DFT results

r2SCAN ΔSCF run on baddeleyite (zirconium dioxide), substitutional gallium on the zirconium site next to substitutional fluorine on the oxygen site (Ga_Zr–F_O), charge -2, on the O site with 3 Zr at 2.05 to 2.16 Å, atom: Zr with 6 O at 2.05 to 2.25 Å and 1 F at 2.21 Å, 2.2 Å from the defect (remark: such values missed their lab check, which had only other elements; less sure, as charge may have moved towards the hole) finished: core-level Zr 3d binding-energy shift (relative to the perfect crystal) = -0.71 eV, final-state (screening) part of the Zr 3d shift (relative to the perfect crystal) = -0.49 eV
PBEsol ΔSCF on r2SCAN geometries run on ZrSiO4 (I41/amd), N on O's site next to P on Si's site, charge -2, atom: Zr with 7 O at 2.05 to 2.44 Å and 1 N at 2.16 Å, 2.2 Å from the defect (remark: such values missed their lab check, which had only other elements) finished: core-level Zr 3d binding-energy shift (relative to the perfect crystal) = -1.37 eV
r2SCAN ΔSCF on HSE06 geometries run on orthorhombic Hf0.5Zr0.5O2(100) on amorphous SiO2, Zr atom (bonded to 6 O at 1.96 to 2.43 Å; 2.6 Å from the defect's centre; 1.5 Å into the orthorhombic Hf0.5Zr0.5O2 from the interface) at an O vacancy with added 2 H (charge +4; 0.4 Å into the amorphous SiO2 from the interface) in a stack (remark: atoms' shifts narrowly missed their lab check; one small model of the interface; the alloy is an ordered stand-in; the passivant doesn't stay bonded at the defect; a final state kept from drawing electrons into an empty level) finished: core-level Zr 3d binding-energy shift (relative to the mean line inside the orthorhombic Hf0.5Zr0.5O2 without the defect) = 1.58 eV
PBEsol ΔSCF on r2SCAN geometries run on monoclinic hafnia, substitutional zirconium on the hafnium site next to substitutional tin on the hafnium site (Zr_Hf–Sn_Hf), charge 0, atom: Zr with 7 O at 2.05 to 2.27 Å, part of the defect (remark: such values missed their lab check, which had only other elements) finished: core-level Zr 3d binding-energy shift (relative to Zr on Hf's site at charge 0) = 0.03 eV